Al4In2Ga2Te3Se5 (Pm, No. 6); LDA (remark: doubtful: it includes the strain energy of another functional's geometry); E_mix (ref. In6Ga2Te3Se5 and Al6Ga2Te3Se5, both Pm): -9.411 meV atom⁻¹